| compound | space group | functional | result |
|---|---|---|---|
| Ba2S | P4/nmm | r2SCAN+rVV10 | bulk modulus 22 GPa |
| ScMg2ZrAg2Au2 | P-4m2 | r2SCAN meta-GGA | average QTAIM charge of Sc 1.61 e; average QTAIM charge of Mg 1.57 e; average QTAIM charge of Zr 1.62 e; average QTAIM charge of Ag -1.17 e; average QTAIM charge of Au -2.02 e |
| DyPt3B | P4mm | r2SCAN meta-GGA | Pt–B nearest-neighbor distance 2.05 angstrom; Dy–Pt nearest-neighbor distance 2.86 angstrom |
| Sr2CaSi6 | P6/mmm | r2SCAN meta-GGA | Sr 4d PDOS at EF (states/eV/Sr atom) 0.44; Ca 3d PDOS at EF (states/eV/Ca atom) 0.38; Si 3p PDOS at EF (states/eV/Si atom) 0.35 |
| Pt₂Rh₆Ru₃ | P1̄ | r2SCAN meta-GGA | Ru 4d PDOS at EF (states/eV/Ru atom) 1.11; Rh 4d PDOS at EF (states/eV/Rh atom) 1.04; Pt 5d PDOS at EF (states/eV/Pt atom) 0.68 |
| C₁₁H₁₃FN₂O₅ | P1̄ | r2SCAN+rVV10 | average Bader volume of C 7.3 Å3; average Bader volume of H 5.2 Å3; average Bader volume of O 16.4 Å3; average Bader volume of N 12.1 Å3; average Bader volume of F 16.2 Å3 |
| KH₃S₂O₈ | P2₁/c | r2SCAN meta-GGA | average QTAIM charge of K 0.91 e; average QTAIM charge of H 0.67 e; average QTAIM charge of S 4.05 e; average QTAIM charge of O -1.38 e |
| ScTi2Sn | Cmcm | r2SCAN meta-GGA | magnetic moment 0.00 μB/atom |
| AlScF₆ | R3̄ | r2SCAN meta-GGA | convex hull distance ΔE_hull 0.0 meV per atom; cohesive energy Ec 5.68 eV/atom; mass density 2.96 g/cm^3 |
| Al₅PtRhLa | Imm2 | r2SCAN meta-GGA | Rh–Al nearest-neighbor distance 2.34 angstrom; Pt–Al nearest-neighbor distance 2.39 angstrom; La–Pt nearest-neighbor distance 3.30 angstrom |
| MnMgY₂C | P4/mmm | r2SCAN meta-GGA | Y 4d orbital occupancy per atom 2.3; EF-referenced center of mass of the occupied Y 4d partial DOS -1.68 eV; Mn 3d orbital occupancy per atom 5.5; EF-referenced center of mass of the occupied Mn 3d partial DOS -2.76 eV; C 2p orbital occupancy per atom 3.5; EF-referenced center of mass of the occupied C 2p partial DOS -2.68 eV |
| Sr₅B₃O₉F | Pnma | r2SCAN meta-GGA | average QTAIM charge of Sr 1.65 e; average QTAIM charge of B 2.38 e; average QTAIM charge of O -1.61 e; average QTAIM charge of F -0.86 e |
| BaZnO₂ (barium zincate) | Pnma | r2SCAN meta-GGA | linear pressure coefficient of Eg 27.1 meV/GPa; calculated band gap volume deformation potential -2.11 eV; calculated aV (lowest direct gap) -3.20 eV; bulk modulus B 78.0 GPa |
| NiLaSi₂ | R3̄m | r2SCAN meta-GGA | G 66.6 GPa; Young's modulus E 168 GPa; ν 0.26; mass density 5.78 g/cm^3; bulk modulus B 115 GPa; universal anisotropy factor AU 1.5 |
| CrSrBaO₄ | P2₁/m | r2SCAN+U | formation energy -2.74 eV/atom |
| AuRuSc₂C | P4/mmm | r2SCAN meta-GGA | Ru–C nearest-neighbor distance 1.93 angstrom; Sc–C nearest-neighbor distance 2.27 angstrom; Sc–Au nearest-neighbor distance 2.98 angstrom |